Calculated properties

| Compound | System | Functional | Remark | Metastable (4+/3+) charge transition level above the VBM [eV] | Metastable (3+/2+) charge transition level above the VBM [eV] |
|---|---|---|---|---|---|
| baddeleyite-type HfO2 | O-site N adjacent to O-site S | DFT (r2SCAN) | the host may rearrange around N_O–S_O(+3); a level of N_O–S_O may be missing | 0.52 | 1.03 |